Calculated properties

Task: estimate the DFT-r2SCAN result for a Mo dopant on a Ta site in cubic Laves phase Co₂Ta (25% Mo doping).
Answer: DOS within ~0.4 eV of EF 1.001 states/eV per atom, spin polarization ratio near the Fermi energy -11.67 % and maximum atom-resolved spin moment 1.550 μ_B

Task: estimate the DFT-r2SCAN result for neutral antisite Se on the Te sublattice in a sheet of WSeTe (36-atom supercell, referenced to the pure elements) (remark: doubtful: it includes the strain energy of another functional's geometry).
Answer: energy of formation -0.88 eV

Q: What does DFT-PBE give for a neutral O vacancy (next to 2 Zr) in Ba2HfZrO6 [P4/mmm] (30-atom cell, from the pure elements)?
A: The energy of formation is 6.51 eV.

Q: What does DFT (LDA) give for the (010) surface of MnP-type PdGe [Pnma] (3.6 Å film)?
A: The DOS within ~0.4 eV of EF is 0.558 states/eV per atom.

Task: estimate the PBE+D3(BJ) result for Sn₃S₂Se₄ [No. 12].
Answer: heat of formation -0.43 eV per atom

Q: What does PBE+D3(BJ) give for a 2D slab of SnCdS₂ [No. 160] (1L nanosheet) (remark: doubtful)?
A: The ionisation energy is 5.50 eV.

Task: estimate the SevenNet-0 (machine-learned potential) result for VW3Si8 [Immm].
Answer: volume per atom 13.5 A^3/atom

Q: What does r2SCAN+D3(BJ) give for a 2D slab of Ga₃In₃S₂Se₄ [No. 8] (2 monolayers) (remark: doubtful)?
A: The E_vac − E_CBM is 4.28 eV.

Q: What does rev-vdW-DF2 give for AgAlCl4 [C2/m]?
A: The hole conductivity effective mass (directional harmonic mean) is 3.024 m₀.

Task: estimate the DFT-PBEsol result for TiZrN [No. 65].
Answer: volume per atom 13.8 A^3/atom

Task: estimate the DFT (LDA) result for a 2D slab of Bi₃SbTe₃Se₃.
Answer: mixing energy relative to isostructural Bi₃SbTe₆ and Bi₃SbSe₆ sheets 14.29 meV atom⁻¹

Task: estimate the HSE03 result for the (112̄0) face of HgCd₂S₂Te [No. 156] (thickness t = 4.3 Å).
Answer: E_vac − E_CBM 3.53 eV

Q: What does DFT-PBE give for the (311) face of ruthenium metal [No. 225] (thickness t = 13.5 Å)?
A: The DOS within ~0.2 eV of EF is 1.190 states/eV per atom.

Task: estimate the DFT (LDA) result for Sc₃NSe₃ [No. 189].
Answer: DOS within ~0.4 eV of EF 0.108 states/eV per atom

Task: estimate the DFT-PBEsol result for Mo₆C₅ [No. 12].
Answer: volume per atom 11.0 A^3/atom

Q: What does HSE06@PBE give for a 2D slab of HfSSe [No. 10] (1L nanosheet)?
A: The ionisation energy is 6.27 eV.